Calculated properties

According to r2SCAN+rVV10, SnCuLaSe₃ (P2₁/m, monoclinic) has an avg. Bader vol. (La) of 21.9 Å3, an avg. Bader vol. (Cu) of 13.6 Å3, an avg. Bader vol. (Sn) of 23.5 Å3 and an avg. Bader vol. (Se) of 31.4 Å3.

According to r2SCAN+rVV10, SrCeAg2Br8 (P-1) has an avg. Bader vol. (Ag) of 22.9 Å3, an avg. Bader vol. (Sr) of 19.9 Å3, an avg. Bader vol. (Ce) of 18.8 Å3 and an avg. Bader vol. (Br) of 37.1 Å3.

At the r²SCAN level, ZnNiY₄ (F-43m, cubic) shows an avg. Bader vol. (Y) of 21.0 Å3, an avg. Bader vol. (Ni) of 30.3 Å3 and an avg. Bader vol. (Zn) of 30.2 Å3.

At the r2SCAN+rVV10 level, PuBr₂ (P-3m1, trigonal) shows an avg. Bader vol. (Pu) of 23.2 Å3 and an avg. Bader vol. (Br) of 34.0 Å3.

At the r²SCAN level, La2Au3Zn4Ga (P-4m2) shows an avg. Bader vol. (La) of 22.6 Å3, an avg. Bader vol. (Au) of 26.1 Å3, an avg. Bader vol. (Zn) of 15.5 Å3 and an avg. Bader vol. (Ga) of 19.1 Å3.

At the r²SCAN level, Ga₃Pd₄ScLa₂ (P-4m2, tetragonal) shows an avg. Bader vol. (La) of 22.6 Å3, an avg. Bader vol. (Sc) of 12.1 Å3, an avg. Bader vol. (Pd) of 23.1 Å3 and an avg. Bader vol. (Ga) of 17.5 Å3.

According to r²SCAN, FeCr₅Ta₆ (Immm, orthorhombic) has an avg. Bader vol. (Ta) of 15.8 Å3, an avg. Bader vol. (Cr) of 13.2 Å3 and an avg. Bader vol. (Fe) of 14.9 Å3.

At the r²SCAN level, Ag₂BaO₂ (I4₁/amd, tetragonal) shows an avg. Bader vol. (Ag) of 20.5 Å3, an avg. Bader vol. (Ba) of 23.9 Å3 and an avg. Bader vol. (O) of 13.9 Å3.